DFT results

Y4AlS3 in Cmmm, P substituting for S (site 2 of 2), 1 in 12 by OFR2 -> density of states within about 0.4 eV of the Fermi level 0.347 states/eV per atom
ZrNb3Fe8 in R3m, Mo substituting for Zr, 1 in 4 by DFT-PBEsol -> density of states within about 0.4 eV of the Fermi level 1.317 states/eV per atom, spin polarisation near the Fermi level -7.17 %, net spin moment of the cell 28.26 μB, largest spin moment on one atom 1.326 μB
GeSi$_{12}$C$_{3}$ in Cm, boron at the carbon position (site 1 of 3), 1 in 6 by DFT-r2SCAN -> density of states within about 0.4 eV of the Fermi level 0.081 states/eV per atom
L10 VRh, indium at the rhodium position, 1 in 16 by r2SCAN+D3(BJ) -> density of states within about 0.4 eV of the Fermi level 0.914 states/eV per atom
La$_{3}$Ga$_{3}$Ge in Imm2, neutral antisite gallium on the germanium sublattice, 35-atom cell by DFT-r2SCAN -> density of states within about 0.4 eV of the Fermi level 0.672 states/eV per atom
Nb$_{3}$Au$_{2}$ in I4/mmm, iridium at the gold position, 25% Ir by DFT-HSE06 -> density of states within about 0.4 eV of the Fermi level 0.554 states/eV per atom
Ba2Zn2Al in C2/m by DFT-PBEsol -> density of states within about 0.4 eV of the Fermi level 0.772 states/eV per atom
SnGeSi$_{6}$ in P3m1, aluminum at the germanium position, 1 in 4 by DFT-PBEsol -> density of states within about 0.4 eV of the Fermi level 0.108 states/eV per atom
LaZnIn in C2/m by WC -> density of states within about 0.4 eV of the Fermi level 0.657 states/eV per atom
MgV$_{2}$O$_{4}$ in P3m1, titanium at the vanadium position (site 6 of 6), 1 in 12 by vdW-DF-cx -> density of states within about 0.4 eV of the Fermi level 0.549 states/eV per atom, spin polarisation near the Fermi level 81.78 %, net spin moment of the cell 22.76 μB, largest spin moment on one atom 2.001 μB
Sr$_{3}$RhN$_{3}$ in P6$_{3}$/m by DFT-PBEsol -> density of states within about 0.4 eV of the Fermi level 0.615 states/eV per atom
Sc$_{4}$SiTe$_{3}$ in I4/mmm, nickel at the silicon position, 1 in 4 by DFT (LDA) -> density of states within about 0.4 eV of the Fermi level 0.476 states/eV per atom